Simulation summary

We ran BEEF-vdW, on RPBE's structures on a (01-11) slab of SrGe₂ in P-3m1, No. 164 and found that its adsorption energy of O by BEEF-vdW is -1.21 eV, its adsorption energy of OOH by BEEF-vdW is 2.02 eV and its adsorption energy of O less that of OOH by BEEF-vdW is -3.23 eV.